{"compound": "an O vacancy with 2 N in place of 2 O beside it near the interface of amorphous Al2O3 on β-Ga2O3(-201)", "system": "1.1 Å into the amorphous Al2O3 from interface 1", "method": "r2SCAN meta-GGA", "remark": "one site in one model; involves a charge at which two N have bonded as N2 or its anion; the defect moves or rebonds away from this site; includes a wider rearrangement of the stack; the same calculation in HSE06 missed its lab check", "transition level above valence band of β-Ga2O3 (+2/0) [eV]": 2.33}
{"compound": "oxygen vacancy close to the interface between amorphous SiO₂ and (2̄01) β-Ga₂O₃", "system": "5.7 Å into the amorphous SiO2 from interface 1, at a site bonded to 2 Si", "method": "r2SCAN meta-GGA", "remark": "one site in one model; a metastable level in HSE06; the same calculation in HSE06 missed its lab check", "transition level above valence band of β-Ga2O3 (+1/0) [eV]": 0.13}